Calculated properties

## RbZn4P3 (R-3m), Sb substituting for P (4-fold site), 1 in 12
PBEsol results
calculated gap between filled and empty levels: 0.034 eV

## La2Y2O (P4/mmm, tetragonal), V_O⁰ center, 30-atom cell
r²SCAN+rVV10 results
density of states within about 0.4 eV of the Fermi level: 0.985 states/eV per atom

## Cs2KI3 (P-3m1, trigonal), (11-20) face, 10.5 Å film
r2SCAN results
surface energy: 0.16 J/m2

## VCo3Si5 (I-4m2, tetragonal)
AM05 results
density of states within about 0.4 eV of the Fermi level: 0.377 states/eV per atom

## Cd2SSe (I-42d, tetragonal)
PBEsol results
volume: 26.5 Å³/atom

## B7N5P2 (R3m), Si substituting for P (site 2 of 2), 25% Si
r2SCAN results
remark: doubtful: the k-mesh, or the interpolation on it, may be too coarse
density of states within about 0.4 eV of the Fermi level: 0.069 states/eV per atom

## Ta4Ru5Zn (P4/mmm, tetragonal)
BEEF-vdW results
density of states within about 0.4 eV of the Fermi level: 0.862 states/eV per atom

## beta-In2S3, Sb_S center (site 1 of 3), 1 in 24
r2SCAN results
lattice constant a: 7.708 Å
lattice constant c: 33.03 Å
mean distance from the doped site to its 4 nearest neighbours: 2.833 Å
change in volume per atom: 1.986 %

## Ta4W3Mo (Pmmm, orthorhombic), Nb_Ta center (next to 4 Mo and 4 W), 1 in 16
r2SCAN results
substitution energy: 0.13 eV

## Ca6ZnAl (C2/m, monoclinic), V_Ca⁰ center (13-fold site), 32-atom cell
HSE06 results
density of states within about 0.4 eV of the Fermi level: 0.672 states/eV per atom

## IrCuB (Fdd2, orthorhombic), Cu_i⁰ center, 24-atom cell, from the pure elements
PBEsol results
formation energy: 1.28 eV

## CaAu2AgAl2 (P-3m1, trigonal), (11-20) face, 4.4 Å film
HSE06 results
remark: doubtful
density of states within about 0.2 eV of the Fermi level: 0.521 states/eV per atom

## C15 ScIr2 (Fd-3m, cubic), Hf_Sc center, 1 in 8
MS2 results
remark: doubtful: the average over energy may be far from the value at the Fermi level itself, and can even change the other way
density of states within about 0.4 eV of the Fermi level: 0.783 states/eV per atom

## MgYSc4Se8 (R3m, rhombohedral), V_Sc⁰ center (4-fold site), 28-atom cell
HSE06 results
density of states within about 0.4 eV of the Fermi level: 0.247 states/eV per atom

## KRhF6 (R-3m, rhombohedral), (11-20) face, 3.8 Å film
r2SCAN results
surface energy: 0.12 J/m2

## YSc2In3N6 (Cm)
WC results
calculated widest gap near the Fermi level: 0.976 eV
calculated gap between filled and empty levels: 0.976 eV

## Y2PtSi3 (P6/mmm)
r2SCAN results
density of states within about 0.4 eV of the Fermi level: 0.311 states/eV per atom

## PtCu3 (Pm-3m), neutral Pt vacancy, 32-atom cell, Cu-rich
PBEsol results
formation energy: 1.51 eV

## monoclinic FeAsO4, Ni_Fe center, 1 in 8
AM05 results
remark: not the ground state; doubtful: a missing or small moment may come from starting with too little spin, or none
net spin moment of the cell: 36 μB

## CoAl3 (Cmcm, orthorhombic), B_i⁰ center, 24-atom cell, Al-rich
PET-MAD-S 1.6 (machine-learned potential) results
formation energy: 2.10 eV

## PbTi2SnO6 (Amm2), neutral Sn interstitial, 30-atom cell
HSE06 results
calculated widest gap near the Fermi level: 0.842 eV
calculated gap between filled and empty levels: 0.802 eV

## BiGaSnTe (R3m), neutral Ga-on-Bi antisite, 28-atom cell, from the pure elements
vdW-DF-cx results
remark: doubtful: it includes the strain energy of another functional's geometry
formation energy: 0.58 eV

## rorisite (CaFCl) (P4/nmm, tetragonal), under +1.2% of biaxial strain in the (001) plane
AM05 results
calculated widest gap near the Fermi level: 5.602 eV
calculated gap between filled and empty levels: 5.602 eV

## Sr3Zn2Al7 (C2/m, monoclinic), V_Al⁰ center (7-fold site), 36-atom cell, from the pure elements
optB88-vdW results
remark: doubtful: it includes the strain energy of another functional's geometry
formation energy: 1.16 eV

## Ga7NP3As3 (Cm), Sb substituting for P (site 2 of 3), 1 in 9
AM05 results
remark: doubtful: it includes the strain energy of another functional's geometry
substitution energy: 0.95 eV

## Mo2CrRuN4 (P-3m1), C substituting for N (next to 3 Mo and 3 Ru), 1 in 16
r2SCAN results
density of states within about 0.4 eV of the Fermi level: 0.530 states/eV per atom
spin polarisation near the Fermi level: -13.51 %
net spin moment of the cell: 7.712 μB
largest spin moment on one atom: 2.371 μB

## MgZn5SSe5 (Cm, monoclinic)
HISS results
calculated widest gap near the Fermi level: 3.124 eV
calculated gap between filled and empty levels: 3.124 eV

## AuSn2 (C2/c, monoclinic), Bi_Sn center, 1 in 16
PBEsol results
substitution energy: 0.26 eV

## Ti2Rh6B (Fm-3m, cubic), V_Ti⁰ center, 36-atom cell
r2SCAN results
mean outward shift of the defect site's first shell of neighbours: 0.022 Å
largest shift of a host atom: 0.070 Å

## MgLaCuGa (F-43m), Ag substituting for Mg, 1 in 8
PET-OMAD-S (machine-learned potential) results
substitution energy: 0.35 eV

## MgPd2As (Cmcm), (100) surface, 8.3 Å film
PBEsol results
work function: 4.37 eV

## Cu7Zn2 (P-62m, hexagonal), V_Cu⁰ center (12-fold site), 27-atom cell
r2SCAN results
density of states within about 0.4 eV of the Fermi level: 0.279 states/eV per atom